Calculated properties

orthorhombic HfTiN [Pmn2_1], -1.6% uniaxial strain along [010] by r2SCAN -> lattice constant a 3.145 Å, lattice constant b 5.103 Å, lattice constant c 5.158 Å, density 9.641 g/cm³, mean distance to the nearest neighbour 2.135 Å, shortest distance from N to its first shell of neighbours 2.103 Å
TaZr2CN2 [P3m1], at 6 GPa by PBE -> lattice constant a 3.206 Å, lattice constant c 7.834 Å, density 9.605 g/cm³, mean distance to the nearest neighbour 2.246 Å, mean distance from the Ta site to its 6 nearest neighbours 2.227 Å